First-principles data

Formula	Space group	System	Functional	Remark	top zone-centre optical mode [cm-1]
Mg₂Pd	Fm3̄m, No. 225	-	PBEsol	without LO-TO splitting	261
Co5Ni	Cmmm	-	SevenNet-0 (machine-learned potential)	without LO-TO splitting	261
V₅Ge	P6̄2m, No. 189	-	PBEsol	without LO-TO splitting	318
Mn₃Cr₃Ge₂	R32, No. 155	-	MACE-MPA-0 (machine-learned potential)	without LO-TO splitting	273
Cd₂GeO₄	Pbam, No. 55	-	PBEsol	without LO-TO splitting	635
Ti₂CrRuN₄	P6̄m2, No. 187	-	SevenNet-l3i5 (machine-learned potential)	without LO-TO splitting	577
WNi₄Al	F4̄3m, No. 216	-	r²SCAN	doubtful; without LO-TO splitting	448
SrW₂O₆	P3̄1m, No. 162	-	PET-OMAD-S (machine-learned potential)	without LO-TO splitting	635
BaMg2La	Fm-3m	-	SevenNet-0 (machine-learned potential)	without LO-TO splitting	139
KCd₄Bi₃	P4/mmm, No. 123	-	PBEsol	without LO-TO splitting	122
NaAg₃HfTe₄	P4̄3m, No. 215	-	r²SCAN	without LO-TO splitting	199
Ti2RuNiSb2	I-42d	-	MACE-MPA-0 (machine-learned potential)	without LO-TO splitting	274
TlVN₂	Fd3̄m, No. 227	-	PBEsol	without LO-TO splitting	1090
LiZrRhSi	F4̄3m, No. 216	-	WC	without LO-TO splitting	425
NbCoSi	P-62m	-	SevenNet-0 (machine-learned potential)	doubtful: it relaxed to a cell whose proportions differ from the given one's by over 8%; without LO-TO splitting	295
Sc2MnRh3	Cmmm	-	PET-OMat-S (machine-learned potential)	without LO-TO splitting	259
TaW₂N₃	R32, No. 155	-	PBEsol	without LO-TO splitting	560
V₂MoAl	P4₂/mmc, No. 131	-	MACE-MPA-0 (machine-learned potential)	without LO-TO splitting	355
C₁₄H₁₄N₄O₆	P1̄, No. 2	at 6 GPa	PET-OMat-S+D3(BJ) (machine-learned potential)	without LO-TO splitting	3346
ordered Cd₀.₂₅Zn₀.₇₅S₀.₅Te₀.₅	R3m, No. 160	-	PET-MAD-S 1.6 (machine-learned potential)	without LO-TO splitting	321
Mo₄Nb	I4/m, No. 87	-	PET-OMat-S (machine-learned potential)	without LO-TO splitting	257
Fe₆AlGe₂	P6̄2m, No. 189	-	PBEsol	without LO-TO splitting	393
Co2AuCuSn4	P-3m1	-	PBEsol	without LO-TO splitting	245
Y₄PSe₂O	P2/m, No. 10	-	MACE-MPA-0 (machine-learned potential)	without LO-TO splitting	335